compound & space group & case & functional & remark & result \\
\hline
diamond cubic Si & Fd$\bar{3}$m & Sn$_\text{Si}$–Te$_\text{Si}$ center, net spin 1 μB at charge +1 and 0 μB at charge 0 & HISS & depends on the cell's size; this method missed its lab check & transition level above valence band (+1/0) 1.32 eV; transition level below conduction band (+1/0) 0.10 eV \\
Mo & Im-3m & free-standing 1.95 nm diameter [100] nanowire, 60 atoms per repeat & PBEsol on rescaled r2SCAN geometries & not checked against measurements & excess energy over the bulk crystal (0 K) 0.669 eV/atom; excess energy per nominal surface area (0 K) 3.39 J/m² \\
clean Al(111) single-crystal surface & - & ordered monolayer of the thiol C12H26S (R-SH → RS* + ½ H2, R = dodecyl) & BEEF-vdW on rev-vdW-DF2 geometries & this kind of calculation missed its lab check & packing density with the lowest energy per molecule (out of 3.63, 4.15 and 4.84) 3.63 molecules/nm² \\
α-quartz SiO2 & P3221 & Al on Si's site next to Al on Si's site, in its lowest form at each charge & HSE06 & not checked against measurements & lowest principal value of the elastic dipole (positive if it expands the crystal) (charge 0) -6.2 eV; middle principal value of the elastic dipole (positive if it expands the crystal) (charge 0) 8.9 eV; highest principal value of the elastic dipole (positive if it expands the crystal) (charge 0) 12.4 eV \\
the gas-phase silylation WOF4 + SiH2Cl2 → WO(SiHCl2)F3 + HF & - & - & ωB97X-D3(BJ) & - & W-Si distance (new bond in the first product) 2.55 Å; W-Si Mayer bond order (new bond in the first product) 0.85; Hirshfeld charge on the W in the first product 0.80 e; H-F distance (new bond in the second product) 0.93 Å; H-F Mayer bond order (new bond in the second product) 0.97 \\
ordered Hf$_{0.5}$Zr$_{0.5}$O$_2$ & Pc & W$_\text{Hf}$–Y$_\text{Hf}$ center, polar orthorhombic phase, Hf and Zr in alternate (001) planes, charge -1, spin 1, about C1 symmetry, nucleus: Zr with 7 O at 2.05 to 2.24 Å, 3.43 Å from the atom with the most spin & r2SCAN on HSE06 geometries & hardly checked against measurements for such a metal; the isotropic part is numerically unsure by about 3 MHz; the isotropic part lacks core polarization; in a test radical the isotropic part was over 25% off the all-electron value & isotropic ⁹¹Zr hyperfine coupling a -7.38 MHz \\
alpha-GaN & - & Si$_\text{Ga}$–Zn$_\text{Ga}$ center, charge 0, atom: Zn with 4 N at 2.00 to 2.10 Å, part of the defect & r2SCAN & - & Bader charge of Zn (ground state) 1.10 e \\
SiBCN (amorphous, 8 at% H, model formula Si$_{28}$B$_{24}$N$_{54}$C$_8$H$_{10}$) & - & reaction Si-N + CH3OH → Si-OCH3 + H-N of one molecule with one Si-N bond, at one 1.79 Å bond picked as typical, with the attacked Si bonded to 4 N, and the leaving N to 3 Si at angles of 114° and 132° to the bond, at the transition state & r2SCAN+rVV10 & the glass is a bond-switching model; other bonds change too; the attacked bond doesn't fully break & imaginary wavenumber with the rest of the glass held still 1325 cm-1; distance from the attacked Si to the leaving N 1.85 Å; distance from the attacked Si to the molecule's O 2.44 Å; distance from the molecule's O to the transferred H 1.26 Å; distance from the leaving N to the transferred H 1.40 Å \\
monoclinic HfO$_2$ & - & Sc$_\text{Hf}$–Cu$_\text{i}$ center, charge +1, spin 1/2, about C1 symmetry & DD-PBE0 on HSE06 geometries & - & net spin on all the Cu atoms 0.63 electrons; net spin on all the Hf atoms 0.00 electrons; net spin on all the O atoms 0.38 electrons; net spin on all the Sc atoms -0.01 electrons \\
4H-SiC & P63mc & interstitial Au, 4H polytype, charge -1, on the Si site with 4 C at 1.88 to 1.89 Å & r2SCAN & - & Bader charge of C (one atom 2.9 Å from the defect's centre, the higher in value of 2 sorts there) -2.68 e; Bader charge of Si (one atom 3.3 Å from the defect's centre) 2.77 e; Bader charge of Si (one atom 3.6 Å from the defect's centre, the lower in value of 2 sorts there) 2.68 e; Bader charge of Si (one atom 3.6 Å from the defect's centre, the higher in value of 2 sorts there) 2.75 e; Bader charge of Si (mean over 3 atoms 3.7 Å from the defect's centre) 2.75 e; Bader charge of C (mean over 2 atoms 5.3 Å from the defect's centre) -2.75 e \\
organosilicate glass (SiCOH) with one methyl group to three Si (modelled as Si30C10O55H30) & - & reaction Si-CH3 + H2S → Si-SH + CH4 of one molecule with one Si-CH3 bond, at one 1.84 Å bond picked as typical, with the attacked Si bonded to 3 O and 1 C, and the leaving C to 3 H and 1 Si at angles of 107°, 113° and 114° to the bond & PBE0-D3(BJ) on r2SCAN+rVV10 geometries & the same calculation in r2SCAN+rVV10 missed its lab check on reaction energies; the glass is a bond-switching model & reaction energy (from the free gas and the empty glass, with the by-product removed to the gas, negative if favourable) -0.62 eV \\
reaction 1/14 Mo5Si3(s) + SiH2Cl2(g) → 5/14 MoSi2(s) + 1/2 SiCl4(g) + H2(g) & - & - & RPBE//rev-vdW-DF2 & not checked against measurements & electronic reaction energy -0.23 eV; reaction free energy with each gas at 1 bar (200 °C) -0.40 eV; reaction free energy with each gas at 1 bar (300 °C) -0.43 eV; reaction free energy with each gas at 1 bar (400 °C) -0.46 eV \\
low-density amorphous structure of InGaZnO$_4$ at 4.75 grams per cubic centimetre & - & O atom (neighbours Ga at 1.83 Å (which has 4 O), Zn at 1.88 Å (4 O), In at 2.26 Å (5 O); 3.76 Å from the defect) at an O vacancy holding two H (charge 0; as two H on metals; the missing O was bonded to 1 In and 3 Zn; nearest metals Zn at 1.8 Å, In at 1.9 Å, Zn at 2.0 Å, Zn at 3.2 Å and Zn at 3.2 Å) & HSE06 ΔSCF on r2SCAN geometries & not checked against measurements; a learned potential made the glass; includes a lasting rearrangement of the glass & core-level O 1s binding-energy shift (relative to its element's mean in the defect-free film) -0.89 eV \\
monoclinic ZrO$_2$ & P2$_1$/c & Ga$_\text{Zr}$ defect, charge 0, spin 1/2, about C1 symmetry, nucleus: Zr with 7 O at 2.03 to 2.28 Å, 2.28 Å from the atom with the most spin & r2SCAN on HSE06 geometries & a lower, rearranged state exists; the isotropic part lacks core polarization; in a test radical the isotropic part was over 25% off the all-electron value & axial ⁹¹Zr hyperfine coupling b (A∥ = a + 2b) 0.61 MHz \\
pristine m-WO$_3$(001) & - & ordered monolayer of the phosphonic acid C11H23O3P (R-PO(OH)2 → RPO3H* + H*, R = undec-10-enyl, H* on a surface anion) & BEEF-vdW on rev-vdW-DF2 geometries & this kind of calculation missed its lab check; at one density or more, protons moved, so the layer isn't quite the equation's product & packing density with the lowest energy per molecule (out of 1.84 and 3.69) 1.84 molecules/nm² \\
the reaction SiI3OCH(CH3)2* → CH3CH(CH3)O* + SiI3* on Si-terminated C49-TiSi2(021) (axes a < c < b) & - & - & harmonic transition-state theory on optB88-vdW//rev-vdW-DF2 & the same calculation in rev-vdW-DF2 missed its lab check on barriers; only an estimate, as no saddle converged; further bonds break past the saddle & log10 of the forward rate constant in s⁻¹ (200 °C) 9.8; log10 of the forward rate constant in s⁻¹ (300 °C) 10.1; log10 of the forward rate constant in s⁻¹ (400 °C) 10.3; log10 of the reaction probability per collision from the gas (300 °C) -0.4 \\
α-Al2O3 & R-3c & Zn on Al's site next to a vacancy of O, in its lowest form at each charge & r2SCAN & not checked against measurements & transition level above valence band (0/-1) 3.18 eV; pressure coefficient of the transition level's height above the valence band (0/-1) -3 meV/GPa; pressure coefficient of the transition level's depth below the conduction band (0/-1) 52 meV/GPa \\
lone yttrium atom on a free-standing one-layer 1T-PtS$_2$ membrane with two S vacancies, one in each face and as near each other as possible & - & - & HSE06+rVV10 on r2SCAN+rVV10 geometries & not checked against measurements; the empty opening is metastable; a trap on the path costs more to leave; leaving the opening costs more & barrier to pass through the sheet from where it lands 1.45 eV \\
β-Si$_3$N$_4$(10$\bar{1}$0) functionalized with NH$_2$ at 4.5/nm² and NH at 4.5/nm² & - & band of the N-H stretch of weakly hydrogen-bonded NH bonded to two Si (3 modes per cell) at the reacting site after the step N-H* + HfCl4 → N-HfCl3* + HCl, 1.3 nm² cell & PBEsol & the product may have lower forms & mean length of the stretching bonds 1.027 Å \\
bare RuO2(110) & - & ordered monolayer of the alcohol C12H26O (R-OH → RO* + H*, R = dodecyl, H* on a surface anion) & rev-vdW-DF2 & not checked against measurements; r2SCAN+rVV10's magnetism here may be an artefact; a small difference, which magnifies errors; at one density or more, without spin, though the layer may be magnetic & reaction energy per added molecule (on going from 2.55 to 3.40 per nm², negative if favourable) -2.0 eV \\
interstitial oxygen close to the interface of o-Hf$_{0.5}$Zr$_{0.5}$O$_2$(100) with amorphous SiO$_2$ & - & 4.4 Å into the amorphous SiO2 from interface 1, bonded to 2 Si at charge 0, bonded to 2 Si at charge -2, Fermi level at the VBM of orthorhombic Hf0.5Zr0.5O2, against O2 molecules & HISS & one site in one model; the defect moves or rebonds away from this site; not checked against measurements & formation energy (charge 0) 1.05 eV; formation energy (charge -1) 4.63 eV \\
the aqueous cleavage of the Si-N bond of Si(NH2)2F-N(SiH3)2 (a cluster model of silicon nitride) by OH⁻ with N(CH3)4⁺ & - & 3 further explicit waters, etchant at 1 mol/L, its parts already together, associative path & ωB97M-V/SMD//B3LYP-D4 & this method missed its lab check & Gibbs energy of the reactant complex relative to the separated reactants (25 °C) 31.8 kJ/mol; Gibbs energy of the first transition state relative to the separated reactants (Si-O forms and H transfer, 25 °C) 41.0 kJ/mol; Gibbs energy of the intermediate relative to the separated reactants (adduct, 25 °C) -15.0 kJ/mol; Gibbs energy of the second transition state relative to the separated reactants (Si-N breaks and H transfer, 25 °C) 39.1 kJ/mol; Gibbs energy of the product complex relative to the separated reactants (25 °C) -32.8 kJ/mol \\
polar Pca2₁ HfO$_2$ with cation-site fractions of 3.12% Mg and 3.12% Mo & - & stress-free, one quasi-random Hf30MgMoO64 cell, single domain, axis 1 the long one and 3 along the polarization as counted from fluorite & PBEsol & not checked against measurements & piezoelectric constant e33 -1.41 C/m²; piezoelectric constant e31 -2.01 C/m²; piezoelectric constant e32 -1.53 C/m²; piezoelectric constant e15 -0.30 C/m²; piezoelectric constant e24 0.70 C/m² \\
aqueous cleavage of the Si-O bond of Si(CH3)(OH)2-OSiH3 (a cluster model of a low-k organosilicate) by water (helped by F⁻) & - & 3 further explicit waters, etchant at 1 mol/L, associative path & PBE0-D3(BJ)/SMD//B3LYP-D4 & this method missed its lab check & Gibbs energy of the intermediate relative to the separated reactants (adduct, 25 °C) 78.6 kJ/mol; Gibbs energy of the second transition state relative to the separated reactants (Si-O breaks and H transfer, 25 °C) 87.4 kJ/mol \\
N replacing O near the interface between an Al$_2$O$_3$ overlayer and GaN(0001) & - & 2.7 Å into the amorphous Al2O3 from interface 1, the Ga face, (0001), of GaN against Al2O3, at a site bonded to 3 Al & r2SCAN & one site in one model; includes a wider rearrangement of the stack; not converged with the cell's size; the same calculation in HSE06 missed its lab check & effective correlation energy U (charge 0) 1.46 eV \\
rhombohedral perovskite LaAlO$_3$ & - & Li$_\text{i}$ defect & r2SCAN & this charge state isn't settled & distance from the Li atom to its nearest neighbour, O (charge 0) 1.87 Å \\
ordered AlSb$_{0.75}$As$_{0.25}$ & P$\bar{4}$3m & F$_\text{Sb}$ defect, an ordered alloy & G0W0@r2SCAN + r2SCAN+rVV10 relaxation energies & spin-orbit coupling matters here, and is left out; a charge may not be stable; not converged with the cell's size; not checked against measurements & transition level above valence band (0/-2) 1.50 eV \\
TiN(111) with a mixed O/OH termination (O:OH = 2:1) filling all sites of the next N layer & - & surface O atom (bonded to 3 Ti, and to Hf of the adsorbate; 0.2 Å above the adsorbate-free surface's top heavy atom) beside reacted Hf(NMe2)4 (turned into C8H27HfN4 (with H3 from the slab, on O)), coverage 0.62 per nm² & r2SCAN+rVV10 & an idealized termination; other products may be lower & shortest bond length O-Ti 2.18 Å; longest bond length O-Ti 2.19 Å; bond length O-Hf (to the adsorbate) 2.05 Å \\
ZB GaAs & - & N$_\text{As}$–V$_\text{As}$ center, charge +3, Cs symmetry, local vibrational mode: the 2nd highest of 3 & r2SCAN & - & isotope shift of the harmonic wavenumber (¹⁵N in place of ¹⁴N at the defect's N) -14.3 cm-1 \\
Ni$_2$Si (nickel silicide) & Pnma & Co2Si-type structure, axes b < a < c, in tension along [001], other stresses relaxed & PBEsol & - & true tensile stress (at 13.8% tensile strain) 14.3 GPa; true tensile stress (at 14.4% tensile strain) 14.4 GPa; true tensile stress (at 14.7% tensile strain) 14.4 GPa; true tensile stress (at 15% tensile strain) 10.7 GPa \\
amorphous Na2Si2O5 & - & one Ar atom, at one cell's lowest site, centred 2.26 Å from the nearest atom of the undisturbed glass, closest contact Ar to Na 2.73 Å, at rest & r2SCAN+rVV10 & a learned potential made the glass; bonds of the glass change & Bader charge of Ar -0.01 e; largest displacement of an atom of the glass 0.51 Å; strain energy of the glass 0.09 eV \\
amorphous In-Ga-Zn oxide (In:Ga:Zn = 10:1:1) & - & O atom (bonded to 3 In; 3.50 Å from the defect) at interstitial H (charge +1; as a hydroxyl; nearest metals Ga at 2.4 Å, In at 2.6 Å, In at 2.8 Å, In at 2.9 Å and Zn at 3.2 Å) & r2SCAN & such values missed their lab check; a learned potential made the glass; includes a lasting rearrangement of the glass & quadrupole coupling C_Q of ¹⁷O 4.58 MHz; field-gradient asymmetry η 0.87 \\